DFT results

Within r2SCAN+D3(BJ)-ATM, monoclinic HfO<sub>6</sub>PtSr<sub>2</sub> (space group C2/m, monoclinic) is found to have a mean electronic dielectric constant ε<sub>∞</sub> of 5.102 and a mean long-wavelength refractive index of 2.259.